First-principles data

Calculations on CH3CHCHC(CH3)O adsorbed on the Al/Ni termination of NiAl(110) with rev-vdW-DF2 (remark: this method missed its lab check) yield an E_ads (negative if bound) of -1.34 eV and an energy of formation from CH4(g), H2O(g) and H2(g) of 4.06 eV. With HSE06, we obtain for missing O atom near the interface of amorphous Al2O3 with amorphous SiO2 (mixed Al/Si coordination (1 Al, 1 Si), 0.6 Å inside a-Al2O3 from interface 1) (remark: one site in one model; a lower structure may be missing; this method missed its lab check) a trap energy E_T − E_V for the +2/0 transition, with respect to the a-Al2O3 valence band of 2.65 eV, a depth of the (+2/0) defect level below the conduction band edge of amorphous Al2O3 of 2.79 eV, a trap energy E_T − E_V for the +2/0 transition, with respect to the a-SiO2 valence band of 3.17 eV and a depth of the (+2/0) defect level below the conduction band edge of amorphous SiO2 of 4.30 eV.